Crystal & Symmetry & System & Method & Remark & Result \\
\hline
HfO$_{4}$Si & I4$_{1}$/amd, #141 & pair made of a F-on-O substitution and a N-on-O substitution (FO–NO), charge +1, spin 1/2, about Cs symmetry, nucleus: N with 1 Si at 1.74 Å and 2 Hf at 2.19 to 2.28 Å, part of the defect and with the most spin & DD-PBE0 on HSE06 geometries & - & ¹⁴N isotropic hyperfine coupling constant 23.5 MHz; axial part b of the ¹⁴N hyperfine interaction (A∥ = a$_{iso}$ + 2b) 39.2 MHz; ¹⁴N quadrupole coupling constant e²qQ/h 5.73 MHz; local spin population from Voronoi analysis 0.873 electrons \\
gaseous S(OiPr)2 & - & name: diisopropoxosulfur & binary-encounter-Bethe (BEB) theory on G0W0 levels//ωB97X-D3(BJ) & not checked against measurements & total electron impact ionisation cross-section at 70 eV 24.4 Å²; total electron impact ionisation cross-section at 100 eV 23.9 Å²; total electron impact ionisation cross-section at 200 eV 19.1 Å²; total electron impact ionisation cross-section at 500 eV 11.3 Å²; total electron impact ionisation cross-section at 1000 eV 6.83 Å² \\
the first transition state in the aqueous cleavage of the Ga-O bond of Ga(OH)2(H2O)-OGa(OH)2(H2O) (a cluster model of Ga2O3) by HO2⁻ (keeping its O-O bond) & - & 3 further explicit waters, etchant at 1 mol/L, a path on which the metal first binds the new group; at this point: Ga-O forms and H transfer & B3LYP-D4/C-PCM & - & Ga–O distance to the leaving group 1.962 angstrom; imaginary frequency (absolute value) 448 cm⁻¹; interatomic distance r(Ga-O) for the developing bond 2.155 angstrom; angle between the forming bond and the leaving-group bond 79 degrees \\
(0001)-oriented α-Al$_{2}$O$_{3}$ with a hydroxylated surface (15.3 bridging OH sites/nm²) & - & band of the symmetric Si-C stretch of CH3 bonded to Si (one mode per cell) at the reacting site before the step O-SiMe3* + ZnEt2 → O-ZnEt* + SiMe3Et (earlier: SiMe3(NMe2) binds at O-H and loses NMe2 as HNMe2), cell area 1.4 nm² & rev-vdW-DF2 & - & average length of the bonds undergoing the stretching vibration 1.894 angstrom \\
Si-O bond breaking by H$_{2}$F$_{3}$⁻(aq) in SiO$_{2}$ modeled as a Si(OSiH$_{3}$)(OH)F-OSiH$_{3}$ cluster & - & 3 additional explicit water molecules, 1 M etchant, associative mechanism & LC-ωPBE-D3(BJ)/SMD//B3LYP-D4 & this method missed its lab check; the change with temperature is unreliable & log10 of the per-bond transition state theory rate in s⁻¹ at 80 °C in 1 M etchant 4.1 \\
conversion of aqueous [Pd(C$_{2}$H$_{3}$O$_{2}$)(H$_{2}$O)$_{3}$]⁺ and C$_{2}$H$_{3}$O$_{2}$⁻ into dissolved [Pd(C$_{2}$H$_{3}$O$_{2}$)$_{2}$(H$_{2}$O)$_{2}$] plus H$_{2}$O & - & ligand, in any protonation state: acetate & ωB97M-V/C-PCM//B3LYP-D4 with no outer waters & the same calculation in ωB97M-V/SMD missed its lab check & log10 of the stability constant at 25 °C 16.3 \\
isolated Bi adatom at the A-type step (square microfacet) of Os(0001) & - & - & transition-state theory on r2SCAN+rVV10 & this method missed its lab check on barriers & hopping rate per path along the step edge, at its foot, at 25 °C 280 s⁻¹; hopping rate per path along the step edge, at its foot, at 100 °C 27000 s⁻¹; hopping rate per path along the step edge, at its foot, at 250 °C 5.2e+06 s⁻¹; hopping rate per path along the step edge, at its foot, at 400 °C 9.5e+07 s⁻¹ \\
a-InGaO (In:Ga = 2:1) & - & In atom (bonded to 6 O at 2.07 to 2.32 Å), defect-free quenched configuration #7 & r2SCAN with semicore states & such values missed their lab check, which had only other elements; a learned potential made the glass & ¹¹⁵In NMR quadrupolar coupling parameter C_Q 246 MHz \\
monolayer α-In$_{2}$Se$_{3}$-type Ga$_{2}$SeTe$_{2}$ whose planes run Te, Ga, Se, Ga, Te from the bottom & - & form with metal octahedra and the middle anion centred, AbCaB, on the FE cell & LDA & not checked against measurements; the gap closes away from the polar form, so it's sensitive to the k-mesh & ΔE$_{tot}$ w.r.t. the polar polymorph 507.99 meV per 5-atom cell \\
adsorbate-free rutile-type SnO$_{2}$(110) & - & ordered monolayer of the carboxylic acid C8H8O2 (R-COOH → RCOO* + H*, R = benzyl, H* on a surface anion), grafting density 3.11 molecules/nm², 2 per simulation cell & rev-vdW-DF2 & sensitive to the slab's thickness & average number of bonds to the surface 1.5 per molecule; average O–Sn bond length (molecule–surface) 2.16 angstrom \\
BAs (F-43m) with Ge on 3.12% of the B sites (1.1×10²¹ cm⁻³) & - & periodic array of neutral dopants, at the undoped r2SCAN lattice, no spin-orbit coupling & TASK on r2SCAN geometries & the same calculation in HSE06 missed its lab check & theoretical E$_{g}$(charged) − E$_{g}$(neutral) for the undoped host with as many extra electrons in jellium -0.020 eV; optical mass of the pristine host at the same free-electron density with compensating jellium 0.347 m0; unscreened plasma energy ħω_p of the undoped host at the same electron density in jellium 2.13 eV \\
sphalerite (SZn) & - & vacancy-assisted diffusion of substitutional Cu on Zn sites, path: the lowest for long-range travel, charge -2 & r2SCAN & a rival form or path lies close; a doubtful electronic state; it may have changed its form; not checked against measurements & activation energy for migration in the most favorable orientation, (001) biaxial strain of -2% 1.071 eV \\
bare TiN(100) surface & - & one impact of a neutral 50 eV Ar atom, normal incidence (polar angle 0°), impact parameter 0.1 Å to the highest atom (N), 0.10 Å to top N and 0.10 Å to Ti 2.2 Å below the top, slab temperature 0 K, depths below the host's topmost atom, negative above & r2SCAN molecular dynamics & one trajectory, not a mean & ΔE$_{pot}$(t = 26.3 fs) 33.34 eV; ΔE$_{pot}$(t = 48.5 fs) 32.25 eV; ΔE$_{pot}$(t = 112.3 fs) 23.74 eV; ΔE$_{pot}$(t = 143.1 fs) 21.00 eV; ΔE$_{pot}$(t = 167.1 fs) 16.43 eV; ΔE$_{pot}$(t = 191.2 fs) 19.51 eV \\
product complex of the gas-phase protolysis Hf(N(CH3)2)3Cp + HCOOH → Hf(N(CH3)2)3(HCOO) + CpH & - & multiplicity: singlet & ωB97X-D3(BJ) & - & H–C separation for the bond created by the reaction 1.10 angstrom; Mayer bond order of the H–C bond formed in the reaction 0.91 \\
α-cristobalite SiO$_{2}$(101) at a surface fluorine coverage of 4.9 nm⁻² & - & Al atom (bonded to O and 2 C, and to O of the surface) of intact adsorbed AlMe2(OiPr), surface coverage 0.61 nm⁻² & PBEsol ΔSCF on r2SCAN+rVV10 geometries & its lab check passed, but had no case like this; its calibration, in a metal, may not carry over & Al 2p3/2 binding energy (referenced to the vacuum level of the adsorbate-free surface, calibrated to one measured line) 79.85 eV \\
reaction NiCp(NO)* → Ni(cyclo[CCHCHCHCH])(NO)* + H* on Al/Ni-terminated NiAl(110) precovered with 2.1 CH3CH(CH2)CH3 per nm² & - & surface cell area 0.94 nm² & harmonic transition-state theory on rev-vdW-DF2 & this method missed its lab check on clean surfaces' barriers; may be too fast, as any rise to the separated fragments isn't counted & lg(k$_{fwd}$/s⁻¹) at 200 °C -3.4; lg(k$_{fwd}$/s⁻¹) at 300 °C -0.5; lg(k$_{fwd}$/s⁻¹) at 400 °C 1.5; log10(s$_{r}$) at 300 °C, with s$_{r}$ the reactive sticking coefficient without blocking by the layer 0.0 \\